Calculated properties

| Compound | Space group | Case | Method | Remark | Result |
|---|---|---|---|---|---|
| a free-standing (001) film of 6 cation layers cut from tetragonal (P42/nmc) ZrO2 | - | indexed on a 3.6 × 3.6 × 5.2 Å cell, with 1 HF taken up on each face per 26 Å² cell | LDA on r2SCAN+rVV10 geometries | not checked against measurements | energy of the crystal that it was cut from relative to the bulk monoclinic (P21/c) phase 54.7 meV per cation |
| α-cristobalite SiO2(101) (4.9 single silanols per nm²) with adsorbed SF4 | - | adsorbed without dissociation, 0.61/nm² | r2SCAN+rVV10 | - | net Bader charge on the adsorbate -0.02 e; vacuum level shift on adsorption -0.03 eV |
| cubic perovskite ScRh3B | - | geometry optimized at the r²SCAN level | HSE06 | - | ballistic conductance per area (across the (001) plane) 0.546 ×10¹⁵ S/m²; ballistic conductance per area (across the (110) plane) 0.518 ×10¹⁵ S/m²; ballistic conductance per area (across the (111) plane) 0.538 ×10¹⁵ S/m² |
| amorphous Si3N4, surface groups: 4.3 NH2/nm² + 4.3 NH/nm² | - | reaction [C6H5S]* + Mo(CO)6 → [C6H5S]Mo(CO)5* + CO at a full inhibitor layer of benzenethiol (bound by PhSH + NH2* → C6H5S* + NH3; 3.4 per nm²), 1.16 nm² supercell, gas pressure 10 Pa | transition-state theory on r2SCAN+rVV10 | not checked against measurements; an unconfirmed saddle; its edge-sharing tetrahedra may be unusually reactive; one patch of a glass that a learned potential made; the slab has a lower form; with estimated vibrations | Arrhenius activation energy of the reaction from the adsorbed state (250 °C) 2.69 eV; log10 of the prefactor of the reaction from the adsorbed state in s⁻¹ (250 °C) 12.2; log10 of the rate constant of the reaction from the adsorbed state in s⁻¹ (250 °C) -13.7; log10 of the reverse rate constant in s⁻¹ (250 °C) 5.9; log10 of the reaction probability per collision (250 °C) -26.6 |
| Al | Fm-3m, no. 225 | H-S pair (interstitial H and S off-centre on a vacant Al site), pair at 2.52 Å in a cell of 108 lattice sites, no bridging host atoms, 3 Al in the first shell of H, 3 in that of S | r2SCAN | - | change in the relaxation volume on pairing 0.4 Å³; largest displacement of a host atom 0.14 Å; Bader charge of H -0.98 e; shortest H-Al distance 1.81 Å; Bader charge of S -1.77 e; shortest S-Al distance 2.36 Å |
| amorphous 4:2:3 indium-gallium-zinc oxide | - | O atom (bonded to 3 In and 1 Zn at 2.08 to 2.35 Å), melt-quench model no. 2, without defects | r2SCAN | such values missed their lab check; a learned potential made the glass | quadrupole coupling C_Q of ¹⁷O 3.98 MHz; field-gradient asymmetry η 0.59 |
| hydroxylated wurtzite ZnO(0001) (5.6 bridging OH/nm²) | - | surface O atom (bonded to 3 Zn, and to Ga of the adsorbate; level with the adsorbate-free surface's top heavy atom) beside the adsorbed product of the step O-H* + GaMe3 → O-GaMe2* + CH4, coverage = 0.92/nm2 | r2SCAN on r2SCAN+rVV10 geometries | the slab has an unscreened polarization field; the product may have lower forms | Bader charge of O (ground state) -1.28 e; Bader charge of O (with the core hole, counting its charge) -0.81 e |
| adsorbed layer of Br atoms on Al/Sc-terminated Al3Sc(111) | - | slab area 1.16 × 10⁻¹⁴ cm² per cell | rev-vdW-DF2 | - | work function (4.3 per nm²) 4.71 eV; mean Bader charge per adsorbate (4.3 per nm²) -0.73 e; work function (5.2 per nm²) 4.82 eV; mean Bader charge per adsorbate (5.2 per nm²) -0.72 e; work function (6.0 per nm²) 4.77 eV; mean Bader charge per adsorbate (6.0 per nm²) -0.73 e |